Formula & Space group & Theory & Single-crystal elastic constant C13 [GPa] & Single-crystal elastic constant C33 [GPa] & Single-crystal elastic constant C44 [GPa] & Poisson's ratio ν_H in the Hill approximation & Polycrystalline longitudinal elastic wave velocity v_l [km s⁻¹] & Transverse wave speed c_T in a polycrystalline solid [km s⁻¹] \\
\hline
Pb₂SnTiO₆ & P4mm, no. 99 & DFT-PBEsol & 84.48 & 130.9 & 41.53 & 0.303 & 4.795 & 2.551 \\